When Hf substituting for Ti in Heusler TiPd2Al [Fm-3m] (1 in 8) is calculated with HSE03, the density of states within about 0.4 eV of the Fermi level is 0.574 states/eV per atom.

When W5MoAlNi [Pmm2] is calculated with HSE03+SOC, the density of states within about 0.4 eV of the Fermi level is 0.523 states/eV per atom.

We ran rMS-RPBEl on Ge substituting for Si (5-fold site) in YIrSi3 [I4mm] (1 in 15) and found that its density of states within about 0.4 eV of the Fermi level is 0.284 states/eV per atom.

When Ag4Sn [I4/m] is calculated with SOGGA, the density of states within about 0.4 eV of the Fermi level is 0.275 states/eV per atom.

When Fe2ZnAl [I-4m2] is calculated with r²SCAN, the density of states within about 0.4 eV of the Fermi level is 0.512 states/eV per atom, the spin polarisation near the Fermi level is -47.29 % and the largest spin moment on one atom is 2.683 μB.

When an arsenic atom occupying a sulfur lattice site (As_S) in Sc2CS [P63/mmc] (1 in every 8 substituted) is calculated with r²SCAN+SOC, the density of states within about 0.4 eV of the Fermi level is 0.138 states/eV per atom.

When a lead atom occupying a germanium lattice site (Pb_Ge) (site 2 of 2) in La5Ge2Sb [Fmmm] (1 in every 8 substituted) is calculated with r²SCAN, the density of states within about 0.4 eV of the Fermi level is 1.081 states/eV per atom.

We ran r²SCAN on Zr5S2 [P-1] and found that its density of states within about 0.4 eV of the Fermi level is 0.645 states/eV per atom.